When MgRh4Zn2Ga (P4/mmm) is calculated with r²SCAN, the Rh 4d contribution to N(EF) in states per eV per Rh atom is 0.52, the Zn 3d contribution to N(EF) in states per eV per Zn atom is 0.018, the Ga 4s contribution to N(EF) in states per eV per Ga atom is 0.039 and the Ga 4p contribution to N(EF) in states per eV per Ga atom is 0.20.